Calculations on the gas-phase dissociative electron attachment e⁻ + ICl2 → ICl⁻ + Cl with ωB97M-V//ωB97X-D3(BJ) (remark: not checked against measurements) yield a 0 K thermochemical limit for the reaction of -1.66 eV.
With transition-state theory on rev-vdW-DF2//r²SCAN+rVV10, we obtain for bis(ethylcyclopentadienyl)ruthenium adsorbed on a full inhibitor layer of ethanol (bound by EtOH + OH* → C2H5O* + H2O; 4.5 per nm²) on m-ZrO2(-111) hydroxylated with 4.5 bridging OH nm⁻² (cell footprint 1.33 nm², gas pressure set to 10 Pa) (remark: not checked against measurements; with estimated vibrations) a common logarithm of the fraction of sites occupied by the intact molecule at equilibrium at 250 °C, disregarding reactions of -9.4.
With rev-vdW-DF2//r²SCAN+rVV10, we obtain for the etch step *HfF5 + HCl(g) → *HfF5-Cl + H (on 1 F) (HCl splitting its H-Cl bond) on fluorinated monoclinic HfO2(-111), with 18.3 F per nm² (1.31 nm² cell) (remark: not checked against measurements; the surface is metastable, as it has a lower form) an activation energy from the adsorbed state of 0.80 eV, a TS energy relative to separated reactants of 0.55 eV and an overall activation energy, taken as the largest climb from any state to a later one of 0.80 eV.
Calculations on the first transition state in the wet etching of SiCN by F⁻(aq), modeled as Si-N bond breaking in the Si(NH2)3-N(CH3)SiH3 cluster (3 further explicit waters, etchant at 1 mol/L, associative path; at this point: Si-F forms) with B3LYP-D4/C-PCM yield a Si-N bond distance (bond to the leaving group) of 1.777 angstrom, an imaginary frequency magnitude of 144 1/cm, a bond-forming Si–F distance of 2.283 angstrom and an entering group–reaction centre–leaving group angle of 179 °.
With optB88-vdW//rev-vdW-DF2, we obtain for the reaction SiCH3* + H* → CH4* + Si* on Ir(111) (remark: not checked against measurements) a reaction energy with each species adsorbed separately of 0.81 eV.
Calculations on the reaction Si-O + CH3OH → Si-OCH3 + H-O of one molecule with one Si-O bond in organosilicate glass (SiCOH) with two methyl groups to three Si (modelled as Si27C18O45H54) (mean over 3 typical bonds) with PBE0-D3(BJ) on r²SCAN+rVV10 geometries (remark: the same calculation in r2SCAN+rVV10 missed its lab check on reaction energies; the glass is a bond-switching model) yield a ΔE_rxn (vs. free molecule + empty glass, negative = favourable) of 0.14 eV.
With r²SCAN + a Boltzmann size-effect model, we obtain for δ-SnAu (single-crystalline, (10-11) top surface, I ∥ [-12-10], specularity parameter p = 0 at all surfaces) (remark: not checked against measurements; its bulk resistivity comes from a calculation that missed its lab check) a square-wire resistivity at 295 K and 5 nm linewidth of 33.8 uOhm cm, a square-wire resistivity at 295 K and 10 nm linewidth of 22.0 uOhm cm and a square-wire resistivity at 295 K and 20 nm linewidth of 16.2 uOhm cm.
Calculations on the Fe interstitial (Fe_i) in zinc-blende GaAs (F-43m, cubic) (charge state +1, 3 unpaired electrons, free-carrier scattering neglected, defect concentration 1 × 10²⁰ cm⁻³) with r²SCAN + T-matrix and Boltzmann transport (remark: this method missed its lab check on dopants that give free carriers; the defect's scattering is probably a little low; leaves out scattering by the defect's spin or reorientation) yield a lattice thermal conductivity at 300 K with defect scattering from force-constant changes only (defect mass neglected) of 24.6 W m-1 K-1.
With rev-vdW-DF2, we obtain for the Ru(10-10) slab with a single In-for-Ru substitution at 4.6 Å depth (remark: this method missed its lab check on pure metals) a substitution energy E_sub with InH3 gas minus 3/2 H2 as the In reservoir and solid Ru as the Ru reservoir of -0.98 eV.
Calculations on an O atom (neighbours Ga at 1.87 Å (which has 4 O), Ga at 1.87 Å (4 O), In at 2.13 Å (4 O); 2.81 Å from the defect) at an O vacancy holding one H (charge +1; as H on metal; the missing O was bonded to 3 In and 1 Ga; nearest metals In at 2.2 Å, Ga at 2.3 Å, In at 2.3 Å, In at 2.7 Å and Ga at 3.6 Å) in amorphous InGaZnO4 with HSE06 ΔSCF on r²SCAN geometries (remark: not checked against measurements; a learned potential made the glass; without the cell's charged background, about 0.2 eV higher per unit of positive charge) yield an O 1s binding energy relative to the average for oxygen in the defect-free film of 0.43 eV.
With RPBE, we obtain for AlRu (Pm-3m, cubic) ((123)[11-1] shear loading, all other σij = 0) (remark: past the first instability in r2SCAN) a Cauchy shear stress at 21% shear strain of 16.8 GPa, a Cauchy shear stress at 24.5% shear strain of 17.7 GPa, a Cauchy shear stress at 28% shear strain of 17.5 GPa and a Cauchy shear stress at 31.5% shear strain of 16.4 GPa.
Calculations on an H atom (neighbours Ga at 1.55 Å (which has 3 O); nearest O at 2.60 and 2.72 Å) at an O vacancy holding one H (charge +1; as H on metal; the missing O was bonded to 3 Ga; nearest metals Ga at 2.0 Å, Ga at 2.4 Å, Ga at 2.5 Å, Ga at 3.1 Å and Zn at 3.5 Å) in amorphous gallium-zinc oxide (5:1 Ga:Zn) with LAK on r²SCAN geometries (remark: such values missed their lab check, which had only other elements; a learned potential made the glass) yield a nuclear quadrupole coupling constant C_Q of ²H of 0.083 MHz and a quadrupolar asymmetry of 0.10.
Calculations on the reaction O-H* + O-BCl2* → (O)2BCl* + HCl (later ligand exchange; following O-H* + BCl3 → O-BCl2* + HCl; the grafted B is bonded to one O of the surface) on alpha-cristobalite SiO2 (101) surface, single silanol coverage 4.9 /nm² (slab model with a 1.63 nm² lateral cell) with ωB97M-V//r²SCAN+rVV10 with a CCSD(T) cluster correction (remark: not checked against measurements) yield a ΔE to the non-interacting products (reaction energy) of 0.44 eV, a reaction energy to the adsorbed products, before desorption of 0.10 eV and an energy needed to release the adsorbed product into the gas phase of 0.34 eV.
With PBE0-D3(BJ), we obtain for the gas-phase reaction GeCl4(OH2) → GeCl4 + H2O (remark: not checked against measurements; a ligand is only loosely held) a BDE at 298 K of 5.5 kJ mol⁻¹ and a reaction entropy ΔSr (298 K, 1 bar) of 84 J/(mol K).
With r2SCAN, we obtain for gamma-Ni3Mo (a < b setting) (remark: not checked against measurements) a ρλ along the a axis at constant λ of 20.3 ×10⁻¹⁶ Ω m², a product of bulk resistivity and electron mean free path for current along b, with constant mean free path of 4.84 ×10⁻¹⁶ Ω m², a c-axis ρ₀λ figure of merit in the constant-mean-free-path approximation of 28.9 ×10⁻¹⁶ Ω m² and an orientation-averaged ρ₀λ figure of merit in the constant-mean-free-path approximation of 10.3 ×10⁻¹⁶ Ω m².
With r²SCAN+rVV10, we obtain for an unsupported 6-cation-layer Hf0.5Zr0.5O2 (001) slab cleaved from the centrosymmetric orthorhombic Pbcn phase (indexed with a = 5.0 Å, b = 5.7 Å, c = 5.2 Å, alternating Hf/Zr layers, no adsorbates) (remark: not checked against measurements) a cation-plane spacing d(1–2), numbered from the outermost plane, mean of top and bottom of 2.564 angstrom, a cation-plane spacing d(2–3), numbered from the outermost plane, mean of top and bottom of 2.640 angstrom and a cation-plane spacing d(3–4), numbered from the outermost plane, mean of top and bottom of 2.575 angstrom.
Calculations on rutile TiO2 with 2 Al for Ti and 1 O vacancy in 8 formula units (lowest arrangement found, (101) film strained 50% of the way to the lattice of MoO2, space group P1, the ideal rutile cell's axes) with PBEsol on r²SCAN+rVV10 geometries (remark: this method missed its lab check) yield a high-frequency dielectric constant along a of 5.29, a high-frequency relative permittivity ε∞ in the b direction of 5.42 and a high-frequency dielectric constant along c of 6.44.
With ωB97X-D3(BJ), we obtain for gaseous [(ZnCl2)2]⁻ (doublet, rearranged, anion of: zinc dichloride dimer) a zero point energy (ZPE) of 0.139 eV, a smallest harmonic wavenumber of 70 1/cm and a largest harmonic wavenumber of 377 1/cm.
With r²SCAN+rVV10, we obtain for polar orthorhombic (Pca21) ZrO2 with Ce on 6.25% of the cation sites ((111) film at -3% biaxial strain, one quasi-random Zr30Ce2O64 cell, uniform polarization reversal with the polar and spacer layers swapping roles) (remark: this method missed its lab check; the path passes a structure below both polar states; real films switch at far lower fields) an intrinsic switching field from the maximum slope of the energy path, forward of 8.3 MV/cm and a homogeneous-switching coercive field from the path's steepest slope, backward of 8.3 MV/cm.
Calculations on Mg-doped m-HfO2 (P21/c), 6.25 cat% Mg, with 3.12% compensating O vacancies (fully relaxed, single Hf30Mg2O62 SQS) with r²SCAN+rVV10 (remark: not checked against measurements) yield a calculated VBM–CBM gap (counting any defect levels) of 4.2 eV.
Calculations on the reaction Al(C2H5)2* + TaBr5* → Al(C2H5)2Br* + TaBr4* on Al-terminated Al3Ta(110) with r²SCAN+rVV10//rev-vdW-DF2 (remark: the same calculation in rev-vdW-DF2 missed its lab check; a lower minimum lies just before the saddle) yield a barrier height from the separately adsorbed reactants of 0.01 eV.
Calculations on the Ti interstitial (Ti_i) in t-Te with r²SCAN+rVV10 with HSE06 band edges (remark: an unsure finite-size correction; a lower state may be missing; a charge may not be stable; such peaks were too low in GaN; this method missed its lab check on levels) yield a PL peak position for radiative electron capture by the +2 charge state of 0.27 eV.
Calculations on one Cs atom on substrate-free monolayer 1H-TaS2 with one vacant Ta site with RPBE on rev-vdW-DF2 geometries (remark: not checked against measurements) yield an energy barrier for passing through the monolayer from the landing site of 5.34 eV.
With r²SCAN+rVV10, we obtain for the reaction HfCp2Me2 → Hf(C5H5)2Me* + Me* (HfCp2Me2 = bis(cyclopentadienyl)dimethylhafnium) at a full inhibitor layer of ethanol (bound by EtOH → C2H5O* + ½ H2; 6.7 per nm²), less one molecule per cell, on bare W(110) (1.48 nm² cell) (remark: an unconfirmed saddle; the reference layer relaxed to a lower form) a partial charge of the reacting W atom at the transition state from Bader analysis of 0.35 e, a partial charge of the reacting Hf atom at the transition state from Bader analysis of 1.96 e and a partial charge of the reacting C atom at the transition state from Bader analysis of -0.46 e.
With HSE06, we obtain for chlorine substituting for oxygen in amorphous Ga2O3 (O site, originally CN = 3 with r(O–Ga) = 1.81, 1.89, 1.90 Å) (remark: a learned potential made the glass; not checked against measurements; one site in one model) a reaction energy for filling the oxygen vacancy with ½Cl2 (charge state 0 → +1, Fermi level at the CBM, negative if favorable) of -0.13 eV and a reaction energy for filling the oxygen vacancy with ½Cl2 (charge state +2 → +1, Fermi level at the CBM, negative if favorable) of -3.19 eV.
Calculations on Mn on Si's site in β-Si3N4 (P63/m) (net spin 4 μB at charge -1 and 5 μB at charge -2) with HSE06 (remark: from an extrapolated curve; such barriers missed their lab check, and real ones can be far lower) yield an Eb,p (classical, CC diagram, q = -2 before capture) of 1.45 eV.
With transition-state theory on PBE0-D3(BJ), we obtain for the gas-phase reaction PH2(OSiMe3) → PH + SiMe3(OH) (remark: not checked against measurements; the products need a change of spin) a log10 of the high-pressure-limit unimolecular rate constant k∞ in s⁻¹ at 200 °C of -16.0, a log10 of the high-pressure-limit unimolecular rate constant k∞ in s⁻¹ at 300 °C of -10.8 and a log10 of the high-pressure-limit unimolecular rate constant k∞ in s⁻¹ at 400 °C of -7.2.
Calculations on W at the Mo(001)/TiN(001) coincidence interface (1 solute per 0.79 nm², 8:9 surface unit cell match, twist angle 45°, TiN strain -0.7% and -0.7%) with r2SCAN (remark: not checked against measurements; an idealized interface, with no sites tried inside the TiN) yield a solute free-surface segregation energy, TiN fracture surface vs bulk Mo substitutional site (negative if favourable) of 5.07 eV.
With r²SCAN+rVV10, we obtain for a free-standing rutile (P42/mnm) GeO2(100) slab with 5 cation layers (nothing adsorbed on either face) (remark: not checked against measurements; the k-mesh can miss a band edge) an electron affinity E_vac − EC (bulk EC, avg. of both faces) of 6.19 eV.
With optB88-vdW//rev-vdW-DF2, we obtain for the reaction Ru(Me-amd)* + H* → Ru* + HMe-amd* on Ru/Si-terminated CsCl-type RuSi(110) (HMe-amd: N,N'-dimethylacetamidine, Me-amd: N,N'-dimethylacetamidinate) (remark: this method puts whole depositions too far uphill) a reaction energy with each species adsorbed separately of 0.57 eV.
Calculations on the reaction Ru(EtCp)(dmpd) → Ru(EtCp)* + dmpd* (Ru(EtCp)(dmpd) = (2,4-dimethylpentadienyl)(ethylcyclopentadienyl)ruthenium) on clean Mo(110) surface (1.12 nm² of surface per supercell) with RPBE//r²SCAN+rVV10 (remark: r2SCAN+rVV10 missed its lab check on barriers; a higher saddle may lie on the way; crowded by its periodic images; the adsorbed molecule has a nearly broken bond) yield an activation barrier from the adsorbed state of 0.43 eV.
With HSE06 on r²SCAN geometries, we obtain for a Ga atom (bonded to 5 O; 3.86 Å from the defect) at interstitial H (charge -1; as H on metal; nearest metals In at 1.8 Å, Ga at 2.3 Å, Ga at 2.7 Å, Zn at 2.8 Å and Zn at 3.0 Å) in amorphous In-Ga-Zn-O (In:Ga:Zn = 4:2:3) (remark: such values missed their lab check; a learned potential made the glass; usually not the lowest form at this charge) a quadrupole interaction constant C_Q of the ⁷¹Ga nucleus of 10.4 MHz.